{"formula": "amorphous SiO2 with 4.1 OH per nm²", "case": "reaction O-H* + Hf(NMe2)4 → O-Hf(NMe2)3* + HNMe2 (Hf(NMe2)4 = tetrakis(dimethylamido)hafnium) at a full inhibitor layer of tris(dimethylamino)(methyl)silane (bound by SiMe(NMe2)3 + H* → SiC5H15N2* + C2H7N; 1.4 per nm²), less one molecule per cell,, 1.45 nm² cell", "xc": "ωB97M-V//r2SCAN+rVV10", "remark": "not checked against measurements; one patch of a glass that a learned potential made; other bonds change too; the slab has a lower form", "reaction energy with the products still adsorbed, referenced to the separated reactants [eV]": -3.28, "reaction energy to the fully separated products, referenced to the separated reactants [eV]": -2.37}
{"formula": "bare, unpassivated (100) TiN", "case": "C atom (bonded to 3 H and N; one of 2 alike) of intact adsorbed HNMe2, θ = 0.86 nm⁻²", "xc": "r2SCAN ΔSCF on r2SCAN+rVV10 geometries", "remark": "not checked against measurements; the hole is probably overscreened in this small cell", "core-level C 1s binding-energy shift (relative to C bonded to 3 H and N in gaseous HNMe2, after adding the adsorbate-free surface's work function) [eV]": -1.52, "final-state (screening) part of the C 1s shift (relative to C bonded to 3 H and N in gaseous HNMe2, after adding the adsorbate-free surface's work function) [eV]": -2.37}